Computed values

Task: estimate the hybrid DFT (HSE06) result for Ba on Hf's site next to In on Hf's site in monoclinic HfO2 [P21/c].
Answer: pair binding energy (EF at midgap, isolated defects minus complex) -0.12 eV and pair binding energy (EF at the CBM, isolated defects minus complex) -0.12 eV

Q: What does DFT (r2SCAN) give for a F–H defect pair (F_O–H_i) in alpha-quartz GeO2?
A: The pair binding energy ((F_O–H_i)²⁺ formed from F_O⁺ + H_i⁺, isolated defects minus complex) is -0.40 eV and the pair binding energy ((F_O–H_i)⁰ formed from F_O⁻ + H_i⁺, isolated defects minus complex) is 1.17 eV.